formula & space group & system & method & result & experimental value \\
\hline
Rb2SeSO5 & P1 & - & PBEsol & static dielectric constant 6.2 & - \\
B2AsN & P-4m2 & at 4 GPa & SG4 & volume 9.2 Å³ per atom & - \\
HfSiO4 & I41/amd & at 10 GPa & r2SCAN & lattice constant a 6.464 Å; lattice constant c 5.909 Å; density 7.279 g/cm³; mean distance to the nearest neighbour 1.685 Å; shortest distance from O to its first shell of neighbours 1.608 Å; longest distance from O to its first shell of neighbours 1.608 Å & HfSiO4 (hafnon, zircon type, I41/amd) at ambient pressure: density 6.976 g/cm³ (from X-ray cell); HfSiO4 (zircon type (hafnon), I41/amd) at ambient pressure: a = 6.573 Å (synthetic) \\
MgHgS2 & P3m1 & +0.75% uniaxial strain along [1-100] & HSE06 & calculated band gap 1.49 eV & - \\
Hf4Mg3Zr2 & P-1 & pressurized to 2 GPa & SG4 & density of states within about 0.2 eV of the Fermi level 0.578 states/eV per atom & - \\
PtSiY2 & Amm2 & - & HSE06 & formation energy -1.17 eV per atom & - \\
CN3Zr4 & Amm2 & - & LDA & volume 12.1 Å³ per atom & - \\
Ag3CuIn2 & Pm & under +2.25% shear between [001] and [010] & HISS & calculated band gap 0.00 eV & - \\